DFT results

| Compound | Method | Binding energy E_bind [eV] | Program/erase window [V] | log₁₀(t_ret/s) | log10 erase time (s) |
|---|---|---|---|---|---|
| monovacancy (3-fold site) in HfO2 of thickness 5 nm atop SiO2 of thickness 3 nm | VASP (HSE06 single points, Freysoldt) | 0.000 | 4.96 | 5.73 | -0.359 |